DFT results

[LDA+U] monoclinic MnAuO3(100) surface [P21/m, monoclinic], 17.8-Å-thick slab (remark: not the ground state): highest spin moment of any atom = 3.798 Bohr magnetons
[rev-vdW-DF2] CuMoO4 [Cmcm], (110) surface, 9.6 Å film (remark: doubtful: differences from other cells or methods may come from unequal k-meshes, smearings or other settings): highest spin moment of any atom = 0.674 Bohr magnetons
[PBEsol+U] VH4O2Cl2 [C2/m] (remark: not the ground state): highest spin moment of any atom = 2.805 Bohr magnetons
[DFT (PBEsol)] orthorhombic RbUAuSe3(110) surface [Cmcm, orthorhombic], 4.0-Å-thick slab: highest spin moment of any atom = 1.973 Bohr magnetons
[PBEsol+U] monoclinic CaMnGe2O7 [C2, monoclinic]: highest spin moment of any atom = 3.041 Bohr magnetons
[hybrid DFT (HSE06)] trigonal CdMn2Br6 [P-31m, trigonal]: highest spin moment of any atom = 4.566 Bohr magnetons
[DFT (r2SCAN)] rhombohedral RuCu3O6 [R-3, rhombohedral]: highest spin moment of any atom = 1.344 Bohr magnetons
[HISS] monoclinic LaCu2F6(010) surface [C2/m, monoclinic], 4.1-Å-thick slab (remark: doubtful: the cells may be in different spin or electronic states, so their differences needn't come from the stated change): highest spin moment of any atom = 0.847 Bohr magnetons
[DFT (PBEsol)] Ca2MnBr6, sheet: highest spin moment of any atom = 4.496 Bohr magnetons
[DFT (PBEsol)] monoclinic SmMoO4Cl [C2/m, monoclinic]: highest spin moment of any atom = 4.956 Bohr magnetons
[DFT (r2SCAN)] orthorhombic CdVO3 [Pnma, orthorhombic]: highest spin moment of any atom = 0.785 Bohr magnetons
[PBEsol+SOC] La2ZnVO6 [R-3], (11-20) surface, 5.6 Å film: highest spin moment of any atom = 0.892 Bohr magnetons, largest magnitude of the atomic orbital moment μ_L = 0.018 Bohr magnetons